Calculated properties

1. Sc2PBi (R-3m): vdW-DF-cx density of states within about 0.4 eV of the Fermi level 0.394 states/eV per atom
2. tetragonal PbTiO3 (P4mm), Ge substituting for Pb, 1 in 8: r2SCAN substitution energy 0.8 eV
3. In6N5As (Cm), neutral vacant indium site (site 3 of 4), 36-atom cell, from the pure elements: OFR2 (remark: doubtful: it includes the strain energy of another functional's geometry) formation energy 2.1 eV
4. Rb2SrSnTe4 (I-42m), (100) facet, 13.0 Å film: r2SCAN electron affinity 3.9 eV
5. Ta3Cu2AuZn6 (Cmmm): HSE06 density of states within about 0.4 eV of the Fermi level 0.299 states/eV per atom, energy of mixing from TaCuZn2 and TaAuZn2 in the P4/mmm structure -5.212 meV/atom
6. La4N2Se3 (C2/c), antimony substituting for selenium (14-fold site), 1 in 12: HSE12 theoretical gap between filled and empty levels 0.978 eV, net spin moment of the cell 1 μB, largest spin moment on one atom 0.483 μB
7. SrPd2InSn (P4/nmm): PBEsol formation energy -0.7 eV/atom
8. TiAl5 (Cmmm): r2SCAN density of states within about 0.4 eV of the Fermi level 0.565 states/eV per atom
9. Heusler Co2MnGa (Fm-3m), gold substituting for manganese, 1 in 8: PBEsol+DMFT largest lasting moment of a d shell in the paramagnet 3.365 μB, largest instantaneous moment of a d shell 3.564 μB
10. TiNb4C4 (I4/m): LAK density of states within about 0.4 eV of the Fermi level 0.393 states/eV per atom
11. Y4CuSeS2 (P2/m): HISS density of states within about 0.4 eV of the Fermi level 0.423 states/eV per atom
12. SrMgZn (P4/nmm), (101) facet, 7.9 Å film: PBEsol+D3(BJ) density of states within about 0.2 eV of the Fermi level 0.780 states/eV per atom
13. P4N6O (Pnnm), (010) facet, 10.3 Å film: HSE06 theoretical band gap 3.7 eV
14. ScRu2P2 (I4/mmm): r2SCAN formation energy -1.1 eV/atom
15. chalcopyrite copper thiogallate, iron substituting for gallium, 1 in 8: PBEsol substitution energy 1.3 eV
16. Ba4IrCuZn2 (P-6m2): PET-OMat-S (machine-learned potential) volume 38 Å³/atom
17. HfTa6Mo2 (C2/m), (001) facet, 9.4 Å film: r2SCAN work function 3.8 eV
18. Nb2Mo (I4/mmm): PBEsol bulk modulus 213 GPa
19. Fe7Al2 (P-3m1), neutral vacant aluminum site, 36-atom cell: HISS density of states within about 0.4 eV of the Fermi level 0.268 states/eV per atom, spin polarisation near the Fermi level -10.04 %, net spin moment of the cell 75.48 μB, largest spin moment on one atom 3.162 μB
20. ferroelectric LiNbO3 (R3c), H substituting for Li, 1 in 14: sX-LDA theoretical widest gap near the Fermi level 4.750 eV, theoretical gap between filled and empty levels 4.750 eV [experiment: LiNbO3 (R3c): optical gap 3.9 eV (single crystal, 298 K, approximate, absorption edge near 320 nm, undoped, unreduced)]
21. MoMnGaN (P-3m1), neutral Mn-on-Ga antisite, 32-atom cell, from the pure elements: PET-OMat-S (machine-learned potential) formation energy 0.7 eV
22. TiWO5 (Cm), (010) facet, 9.4 Å film: PBEsol surface energy 0.8 J/m2
23. Cd4SSe3 (Amm2), neutral selenium antisite on the sulfur site, 32-atom cell, from the pure elements: r²SCAN+rVV10+SOC (remark: doubtful: it includes the strain energy of another functional's geometry) formation energy 0.2 eV
24. Ba2PtZn3Ga4 (P-4m2), silver substituting for platinum, 1 in 4: PET-OMat-S (machine-learned potential) substitution energy 1.0 eV